First-principles data

Formula & Space group & Functional & Result \\
\hline
Y2Mg3Pd4 & P-3m1 & r²SCAN & number of 4d electrons per yttrium atom in filled states 2.2; normalized first moment of the occupied Y 4d projected density of states about E$_{F}$ -2.50 eV; number of 4d electrons per palladium atom in filled states 9.4; normalized first moment of the occupied Pd 4d projected density of states about E$_{F}$ -3.28 eV \\
CoO$_{8}$SbSr$_{4}$ & Cmmm & r2SCAN+U & number of 2p electrons per oxygen atom in filled states 5.2; O 2p-band center vs. VBM (occupied states) -2.13 eV \\
CaCu$_{2}$Si$_{4}$Y & Amm2 & r²SCAN & number of 4d electrons per yttrium atom in filled states 2.3; normalized first moment of the occupied Y 4d projected density of states about E$_{F}$ -2.86 eV; number of 3d electrons per copper atom in filled states 9.7; normalized first moment of the occupied Cu 3d projected density of states about E$_{F}$ -4.19 eV; number of 3p electrons per silicon atom in filled states 3.2; normalized first moment of the occupied Si 3p projected density of states about E$_{F}$ -3.67 eV \\
Cl$_{3}$F$_{5}$Pu$_{3}$ & P$\bar{6}$2m & r2SCAN+U & number of 6d electrons per plutonium atom in filled states 0.9; normalized first moment of the occupied Pu 6d projected density of states about E$_{F}$ -6.93 eV; number of 5f electrons per plutonium atom in filled states 5.5; normalized first moment of the occupied Pu 5f projected density of states about E$_{F}$ -1.77 eV; number of 3p electrons per chlorine atom in filled states 5.4; normalized first moment of the occupied Cl 3p projected density of states about E$_{F}$ -4.93 eV \\
Br$_{6}$CsRb$_{2}$Tl$_{3}$ & C2/m & r2SCAN+rVV10 & number of 6p electrons per thallium atom in filled states 0.8; number of 4p electrons per bromine atom in filled states 5.6; Br 4p-band center vs. VBM (occupied states) -1.31 eV \\
Ge$_{2}$MgRh$_{5}$Y$_{2}$ & P4/mbm & r²SCAN & number of 4p electrons per germanium atom in filled states 2.8; normalized first moment of the occupied Ge 4p projected density of states about E$_{F}$ -4.30 eV \\
CeNa$_{2}$SbTe$_{4}$ & P2/m & r2SCAN+rVV10 & number of 5s electrons per tellurium atom in filled states 1.8; Te 5s-band center vs. VBM (occupied states) -10.89 eV; number of 5p electrons per tellurium atom in filled states 4.7; Te 5p-band center vs. VBM (occupied states) -2.32 eV \\
Bi$_{2}$NiO$_{6}$Ti & P2$_{1}$/c & r2SCAN+U & number of 3d electrons per titanium atom in filled states 1.9; Ti 3d-band center vs. VBM (occupied states) -3.66 eV; number of 2p electrons per oxygen atom in filled states 5.0; O 2p-band center vs. VBM (occupied states) -2.96 eV \\
AgNi$_{2}$Y$_{6}$ & Immm & r²SCAN & number of 4d electrons per yttrium atom in filled states 2.1; normalized first moment of the occupied Y 4d projected density of states about E$_{F}$ -1.40 eV; number of 3d electrons per nickel atom in filled states 8.9; normalized first moment of the occupied Ni 3d projected density of states about E$_{F}$ -2.04 eV; number of 4d electrons per silver atom in filled states 9.7; normalized first moment of the occupied Ag 4d projected density of states about E$_{F}$ -5.04 eV \\
Co$_{2}$CuLa & Pmmn & r²SCAN & number of 5d electrons per lanthanum atom in filled states 2.4; normalized first moment of the occupied La 5d projected density of states about E$_{F}$ -2.18 eV; number of 4f electrons per lanthanum atom in filled states 0.2; normalized first moment of the occupied La 4f projected density of states about E$_{F}$ -1.77 eV; number of 3d electrons per cobalt atom in filled states 7.8; normalized first moment of the occupied Co 3d projected density of states about E$_{F}$ -2.36 eV \\
BiGaPd$_{2}$ & Pmmn & r²SCAN & number of 6s electrons per bismuth atom in filled states 1.8; normalized first moment of the occupied Bi 6s projected density of states about E$_{F}$ -10.91 eV; number of 6p electrons per bismuth atom in filled states 3.0; normalized first moment of the occupied Bi 6p projected density of states about E$_{F}$ -3.27 eV \\
alpha-AgGaO2 & R-3m & r²SCAN & number of 2p electrons per oxygen atom in filled states 5.0; O 2p-band center vs. VBM (occupied states) -3.62 eV \\